monoclinic Hf₂Co₄Ga₃ (space group C2/m), (0 1 0) face, 6.4 Å thin film
functional: PBEsol
mean NN distance: 2.445 Å
film thickness (nucleus to nucleus): 4.837 Å
separation of the closest pair of atoms: 2.406 Å

orthorhombic BaZnOS (space group Pca2₁), (1 0 0) face, 6.2 Å thin film
functional: HSE06
mean NN distance: 2.146 Å
film thickness (nucleus to nucleus): 3.987 Å
separation of the closest pair of atoms: 1.881 Å

BaRuZnP, thin film exposing the (100) face, ca. 8 Å thick, in the ordered crystal's own setting, outermost Ru sites occupied by Os
functional: PBEsol
mean NN distance: 2.561 Å
distance between the outermost atomic planes: 6.486 Å
substituent–host nearest-neighbor distance in the film: 2.259 Å

tetragonal Ni₃CuAl₂ (space group P4/mmm), (1 1 0) face, 4.1 Å thin film
functional: r²SCAN
mean NN distance: 2.406 Å
film thickness (nucleus to nucleus): 2.344 Å
separation of the closest pair of atoms: 2.387 Å

orthorhombic IrB (space group Cmcm), (1 0 0) face, 10.1 Å thin film
functional: r²SCAN
mean NN distance: 2.076 Å
film thickness (nucleus to nucleus): 7.852 Å
separation of the closest pair of atoms: 2.053 Å

tetragonal Ta₆VFe (space group I4/mmm), (1 0 0) face, 11.2 Å thin film
functional: r²SCAN
mean NN distance: 2.650 Å
film thickness (nucleus to nucleus): 8.878 Å
separation of the closest pair of atoms: 2.479 Å

Ta5Sn, (010) film, about 14 Å thick ({110} on the underlying cubic axes), with W for the outermost Ta
functional: PBEsol
mean NN distance: 2.759 Å
distance between the outermost atomic planes: 11.36 Å
substituent–host nearest-neighbor distance in the film: 2.664 Å

tetragonal V₃Ag₂ (space group I4/mmm), (1 1 0) face, 6.4 Å thin film
functional: r²SCAN
mean NN distance: 2.538 Å
film thickness (nucleus to nucleus): 4.278 Å
separation of the closest pair of atoms: 2.378 Å

orthorhombic Cd₃Hg₂S₄Te (space group Imm2), (1 0 0) face, 8.5 Å thin film
functional: HSE06
mean NN distance: 2.527 Å
film thickness (nucleus to nucleus): 7.489 Å
separation of the closest pair of atoms: 2.475 Å

monoclinic SiSSe (space group P2₁/c), nanosheet, 2L
functional: HSE06+D3
mean NN distance: 2.175 Å
distance between the outermost atomic planes: 9.960 Å
average spacing between neighboring layers: 6.525 Å

TbAu2Si2 (space group I4/mmm), (100) surface, 4.2 Å film
functional: PBEsol
mean NN distance: 2.590 Å
film thickness (nucleus to nucleus): 2.251 Å
separation of the closest pair of atoms: 2.489 Å

Ca3W2N6 (space group I4/mmm), (101) surface, 7.6 Å film
functional: r²SCAN
mean NN distance: 2.011 Å
film thickness (nucleus to nucleus): 7.583 Å
separation of the closest pair of atoms: 1.797 Å

orthorhombic IrAsTe (space group Pmn2₁), (1 0 0) face, 5.9 Å thin film
functional: r²SCAN
mean NN distance: 2.445 Å
film thickness (nucleus to nucleus): 4.391 Å
separation of the closest pair of atoms: 2.342 Å

hexagonal Hf₂Co₃Al (space group P6₃/mmc), (101̄0) face, 13.0 Å thin film
functional: PBEsol
mean NN distance: 2.484 Å
film thickness (nucleus to nucleus): 11.60 Å
separation of the closest pair of atoms: 2.257 Å

trigonal Sr₂RhGa₆ (space group P3̄m1), (101̄0) face, 10.4 Å thin film
functional: PBEsol
mean NN distance: 2.685 Å
film thickness (nucleus to nucleus): 9.043 Å
separation of the closest pair of atoms: 2.512 Å

beta-PbO2 (space group P42/mnm), (100) surface, 12.5 Å film
functional: r²SCAN
mean NN distance: 2.150 Å
film thickness (nucleus to nucleus): 12.16 Å
separation of the closest pair of atoms: 2.126 Å